crystal, space group, theory, result
Mg30CoFeO32, "P4/mmm, tetragonal", r²SCAN+U, saturation magnetisation μ_0M_s 0.020 T
V9Mo2, "C2/m, monoclinic", r2SCAN, saturation magnetisation μ_0M_s 0.072 T; P(E_F) -5 %
Cs2InPuCl6, "P21/c, monoclinic", r²SCAN+U, saturation magnetisation μ_0M_s 0.16 T
LaCu3O4, "Pm-3n, cubic", r²SCAN+U, saturation magnetisation μ_0M_s 0.24 T; P(E_F) -100 %